an As dangling bond (backed by one As, one Ga and one In) near the interface of Al2O3 on As-terminated In0.5Ga0.5As(001), 1.3 Å into the In0.5Ga0.5As from interface 2, the lower As-terminated (001) face of In0.5Ga0.5As against Al2O3
functional: HSE06
remark: one site in one model; one charge is only metastable; the defect moves or rebonds away from this site; this method failed its lab check on Si and SiC
+1/-1 CTL relative to the In0.5Ga0.5As VBM: -0.08 eV
Ec − E(+1/-1), In0.5Ga0.5As: 0.60 eV
(+1/-1) charge transition level above the a-Al2O3 VBM: 3.50 eV
energy from the +1/-1 transition level up to the amorphous Al2O3 CBM: 1.94 eV